First-principles data

Q: What does TASK give for Al₃As₂Ga₃P₄ (Pm)?
A: The calculated width of the largest electronic gap close to EF is 2.328 eV and the calculated electronic gap between occupied and empty levels is 2.328 eV.

Task: estimate the optPBE-vdW result for Al substituting for Ga (6-fold site) in Y3Cu2Ga9 (C2/m) (1 in 18) (remark: doubtful: it includes the strain energy of another functional's geometry).
Answer: substitution energy -0.12 eV